DFT results

K₂PbRh₂O₆ (#12) by r²SCAN -> mean K Bader volume 18.5 Å^3, mean Pb Bader volume 15.4 Å^3, mean Rh Bader volume 12.5 Å^3, mean O Bader volume 13.4 Å^3
Y₃In₃HfSe₈ (#166) by r2SCAN+rVV10 -> yttrium 4d occupation number per atom 1.8, indium 5s occupation number per atom 1.8, In 5s-band center vs. VBM (occupied states) -3.75 eV, indium 5p occupation number per atom 1.0, hafnium 5d occupation number per atom 2.6, selenium 4p occupation number per atom 4.6
Pd₃AuTe₆ (#146) by r2SCAN+rVV10 -> theoretical E_g 0.00 eV
Ba₂HgCdPb₂ (#156) by HSE -> theoretical E_g 0.00 eV